Crystal & Symmetry & Case & Functional & Remark & Result \\
\hline
tetragonal perovskite lead titanate & - & palladium substitutional on lead (PdPb) & r²SCAN with HSE06 band edges & such peaks were too low in GaN & PL band maximum ħω_max for radiative capture of a VBM hole in charge state -2 0.94 eV \\
cubic ordered Ga$_{0.25}$Al$_{0.75}$P & P$\bar{4}$3m & tantalum substitutional on gallium (TaGa), atomically ordered alloy & r²SCAN with HSE06 band edges & such peaks were too low in GaN & PL band maximum ħω_max for radiative capture of a VBM hole in charge state 0 1.12 eV \\
CuAu-ordered Ga$_{0.5}$Al$_{0.5}$As & - & niobium substitutional on aluminum (NbAl), atomically ordered alloy & r²SCAN with HSE06 band edges & such peaks were too low in GaN & free-to-bound emission peak (radiative electron capture, initial q = +1) 1.16 eV \\
wurtzite beryllium oxide & - & potassium at an interstitial site (K$_{\mathrm{i}}$) & r²SCAN with HSE06 band edges & a lower state may be missing; the carriers may be the host's own; such peaks were too low in GaN & PL band maximum ħω_max for radiative capture of a VBM hole in charge state 0 4.84 eV \\
cubic ordered In$_{0.25}$Al$_{0.75}$As & P$\bar{4}$3m & iron substitutional on aluminum (FeAl), atomically ordered alloy & r²SCAN with HSE06 band edges & such peaks were too low in GaN; this method missed its lab check on levels & free-to-bound emission peak (radiative electron capture, initial q = 0) 0.95 eV \\
Aurivillius-phase strontium bismuth tantalate & Cmc2$_1$ & platinum at an interstitial site (Pt$_{\mathrm{i}}$) & r²SCAN with HSE06 band edges & a lower state may be missing; such peaks were too low in GaN & free-to-bound emission peak (radiative electron capture, initial q = +4) 1.72 eV \\